| Crystal | Symmetry | Case | Functional | Remark | Fermi contact term for ⁶⁹Ga [MHz] | Axial hyperfine coupling constant b of ⁶⁹Ga (with A∥ = a + 2b) [MHz] |
|---|---|---|---|---|---|---|
| wurtzite gallium nitride | #186 | complex of a manganese-on-gallium substitution and a scandium-on-gallium substitution (Mn_Ga–Sc_Ga), charge -1, spin 5/2, about Cs symmetry, nucleus: Ga with 4 N at 1.91 to 1.97 Å, 3.17 Å from the atom with the most spin | DD-PBE0 on HSE06 geometries | the isotropic part lacks core polarization | 8.22 | 0.61 |
| β-gallium sesquioxide | - | Tc atom occupying a Ga lattice site, charge +1, spin 3/2, on the Ga site with 6 O at a mean 2.00 Å, about Cs symmetry, nucleus: Ga with 4 O at 1.82 to 1.89 Å, 3.45 Å from the atom with the most spin, mean of 2 alike | HSE06 | the isotropic part lacks core polarization | 9.51 | 0.83 |